DFT results

formula	space group	case	theory	remark	bulk modulus [GPa]	measured
LuIn$_{2}$Al	P4/mmm, no. 123	at the lattice parameters of LuIn$_{2}$Ga	PW91	-	58	-
B$_{2}$SbAs	P-4m2, no. 115	-	LDA	-	118	-
Sr$_{2}$CdP$_{2}$	Ibam, no. 72	-	PET-OMat-S (machine-learned potential)	-	46	-
InGa$_{2}$AlSb$_{4}$	R3m, no. 160	-	PBEsol	-	49	-
ScCo$_{3}$C	Pm-3m, no. 221	-	MACE-MPA-0 (machine-learned potential)	-	174	-
trigonal ordered GaTe0.25Se0.25S0.5	No. 156	-	PBE+D3(BJ)	-	31	-
Sn$_{6}$GeSi$_{3}$	Cm, no. 8	-	SevenNet-0 (machine-learned potential)	-	50	-
β-magnesium silicide	-	-	PBEsol	-	56	bulk modulus = 55 GPa (Voigt average from measured stiffnesses)
Sr2ZrSnO6	Pmm2	-	SevenNet-l3i5 (machine-learned potential)	-	134	-
RbSnBr$_{3}$ (rubidium tin bromide)	Pm-3m, no. 221	at a pressure of 2 GPa	PW91	-	28	-
CdZn3O4	Amm2	-	WC	-	138	-
Na$_{2}$ZnPbO$_{4}$	I-4m2, no. 119	at a pressure of 3 GPa	MACE-MPA-0 (machine-learned potential)	-	95	-
W$_{3}$ReO$_{12}$	Im-3m, no. 229	-	PET-OMAD-S (machine-learned potential)	-	237	-
Co$_{6}$PtMn	P4/mmm, no. 123	-	SevenNet-0 (machine-learned potential)	-	166	-
wurtzite InP	P63mc	-	LDA	-	71	InP (zincblende, F-43m): bulk modulus = 72 GPa
InGa3Te4	P3m1	-	PBE+D3(BJ)	-	26	-
Ta (tantalum metal)	Im-3m, no. 229	-	SCAN	-	212	bulk modulus = 200 GPa (300 K)
Ga$_{2}$Al$_{3}$SbAs$_{4}$	I-4m2, no. 119	-	PET-OMat-S (machine-learned potential)	-	60	-
CdZnTe$_{2}$	P3m1, no. 156	-	LDA	-	49	-
Mg$_{3}$SnS$_{2}$Te$_{2}$	P4/mmm, no. 123	-	PET-OMat-S (machine-learned potential)	-	47	-
Ga$_{2}$AlPAs$_{2}$	P3m1, no. 156	-	PBEsol	-	76	-
CaMn$_{2}$Se$_{3}$	P-3m1, no. 164	-	PET-OMat-S (machine-learned potential)	not the ground state	59	-
BiSe (bismuth monoselenide)	P6$_{3}$/mmc, no. 194	-	GFN1-xTB (tight binding)	-	116	-
CuFe$_{2}$Co$_{2}$Ni$_{7}$	P-4m2, no. 115	-	MACE-MPA-0 (machine-learned potential)	-	194	-